DFT results

coincidence interface of Si-terminated NiSi2(111) with Ta-terminated WC-type TaN(0001), coincidence-site match of 7:12 surface cells, θ = 10.9°, TaN strain -1%, -1%
functional: RPBE
remark: the same calculation in r2SCAN missed its lab check; an idealized interface
work of adhesion: 3.01 J/m^2
W_sep for adhesive failure, both faces keeping their interfacial atoms: 3.01 J/m^2

splitting of the silicon–hydrogen bond of Si(GeH₃)₃–H (a cluster mimicking SiGe) by HF dissolved in water, associative pathway, 3 additional explicit waters, etchant concentration 1 mol/L
functional: ωB97M-V/SMD//B3LYP-D4
remark: this method missed its lab check
relative electronic energy of the pre-reactive complex (separated reactants set to zero): -24.2 kJ/mol
TS1 electronic energy relative to infinitely separated reactants (Si-F bond forming, 2 H transfers): 31.1 kJ/mol
Eel(adduct intermediate) − Eel(separated reactants): 29.5 kJ/mol
electronic energy at the second saddle point (breaking Si···H bond, transfer of H) with the separated reactants taken as zero: 53.1 kJ/mol
electronic energy change from the isolated reactants to the product complex: -54.8 kJ/mol

the intermediate in the aqueous cleavage of the Si-N bond of Si(NH2)2(OH)-NH2 (a cluster model of silicon nitride) by HF with H3O⁺, 3 further explicit waters, etchant at 1 mol/L, its parts already together, associative path; at this point: adduct
functional: B3LYP-D4/C-PCM
length of the Si–N bond to the leaving group: 1.940 angstrom
interatomic distance between Si and F in the new bond: 1.640 angstrom
bond angle between the newly attached and departing groups: 88 degrees

wurtzite-structure AlN with an overall cation-site Sc fraction of 41.7% and the dopants placed only in every other basal plane, relaxed lattice, Al₂₈Sc₂₀N₄₈ simulation cell
functional: HSE
remark: this method missed its lab check
calculated VBM–CBM gap (counting any defect levels): 4.6 eV

a single Pd adatom on Pt(110)
functional: transition-state theory on PBEsol
remark: the same calculation in r2SCAN+rVV10 missed its lab check on barriers; the prefactor is assumed, and may be tenfold off
rate constant kex(25 °C) per path for exchange with a surface atom: 0.00012 s⁻¹
rate constant kex(100 °C) per path for exchange with a surface atom: 0.22 s⁻¹
rate constant kex(250 °C) per path for exchange with a surface atom: 1200 s⁻¹
rate constant kex(400 °C) per path for exchange with a surface atom: 150000 s⁻¹

gaseous Hf(SiCl3)(NMe2)3
functional: PBE0-D3(BJ)
distance from the central Hf to the ligand Si atom: 2.730 angstrom
distance from the central Hf to the ligand N atom: 2.005 angstrom
partial charge on the central Hf from IAO population analysis: 1.17 e
Q_Bader of the central Hf: 2.27 e

aqueous conversion of [HfF3(OH)(H2O)2] (octahedral, singlet) to [HfF3(OH)(H2O)4] (dodecahedral, singlet), equation balanced using liquid H2O
functional: LC-ωPBE-D3(BJ)/SMD//B3LYP-D4 with no outer waters
remark: not checked against measurements
change in standard Gibbs free energy at 25 °C: 49.3 kJ/mol

interstitial H near the interface of amorphous HfO2 on amorphous In3GaZn2O8, 0.8 Å into the amorphous In3GaZn2O8 from interface 2, bonded to 1 O at charge +1, bonded to 1 In at charge -1
functional: HISS
remark: one site in one model; one charge is only metastable; the same calculation in HSE06 missed its lab check
(+1/-1) charge transition level above the VBM of amorphous In₃GaZn₂O₈: 4.11 eV

TiN(111), with a full layer of NH in the places of the next N, Mo(CO)6 adsorbed, 0.93 nm² cell
functional: r2SCAN+rVV10
minimum interatomic distance between O of the adsorbed molecule and H of the substrate surface: 2.45 angstrom
q_Bader of the adsorbed molecule: -0.13 e

dissociative (e,2e) ionization of gas-phase RuF₂(CO) to CO⁺ and neutral RuF₂
functional: ωB97M-V//ωB97X-D3(BJ)
remark: not checked against measurements
thermochemical threshold at 0 K: 15.14 eV

antiparallel bilayer of boron phosphide on MoS2 in AbA Cb stacking, site letters run upward, cations lowercase and anions uppercase, layers constrained to equal in-plane lattice constants
functional: rev-vdW-DF2
remark: not checked against measurements; sensitive to the choice of valence shells
energy relative to AbA Ba stacking: -28.56 meV per unit cell
van der Waals gap (distance between facing atomic planes): 3.258 angstrom

isolated neutral P–Pd diatomic system, lowest-energy spin-unrestricted solution found
functional: scalar-relativistic LDA
remark: unlike r2SCAN's
Nα − Nβ at R = 2 Å: 1

layered hexagonal (held flat) GaN with Y on 41.7% of the cation sites, stress-free, one quasi-random Ga28Y20N48 cell
functional: LDA
remark: the same calculation in HSE06 missed its lab check
calculated VBM–CBM gap (counting any defect levels): 1.4 eV

bare tungsten(110), reaction AlMe2(OiPr) → AlC4H10O* + CH3* (AlMe2(OiPr) = isopropoxodimethylaluminium) at a full inhibitor layer of acetylacetone (enol) (bound by Hacac → C5H7O2* + ½ H2; 2.7 per nm²), surface cell area 1.48 nm², p = 10 Pa
functional: transition-state theory on optB88-vdW//r2SCAN+rVV10
remark: not checked against measurements; from a constrained structure, not a true saddle; with estimated vibrations
decadic logarithm of the rate coefficient in s⁻¹ for reaction out of the adsorbed state at 250 °C: -6.7

cubic BAs (F-43m), As on B's site next to interstitial H, in its lowest form at each charge
functional: HSE
remark: not checked against measurements
Ω_rel for q = -1 with EF at the valence-band maximum: 20.1 Å^3
relaxation volume in charge state -1 with the Fermi level at the conduction band minimum: 21.2 Å^3
dE_f/dε_∥ ((001) biaxial strain, tension positive, charge state -1, EF = E_VBM): -278 meV/%
dE_f/dε for uniaxial stress ∥ [110] (ε > 0 in tension, q = -1, EF = E_VBM, min. over orientations): -142 meV/%
strain coefficient of the formation energy (tension positive) for uniaxial loading along [110] with free lateral relaxation, most positive over orientations, charge -1, Fermi level at EV: -131 meV/%

clean Si(100)-p(2×2) with buckled dimers, surface Si atom (bonded to 3 Si, and to F of the adsorbate; 0.3 Å below the adsorbate-free surface's top heavy atom) beside reacted BF3 (split into BF2 (on Si) and F (on Si)), surface concentration Γ = 0.85 nm⁻²
functional: r2SCAN ΔSCF on r2SCAN+rVV10 geometries
remark: its lab check passed, but had no case like this; other products may be lower
binding energy Eb of the silicon 2p3/2 level with respect to the vacuum level of the surface without adsorbates (calibrated to one measured line): 105.55 eV
XPS chemical shift of Si 2p3/2 from the substrate component: 1.30 eV
Si 2p3/2 XPS shift due to initial-state effects, measured from the substrate's own peak: 0.92 eV
final-state (screening) contribution to the Si 2p3/2 binding energy shift from the substrate line: 0.38 eV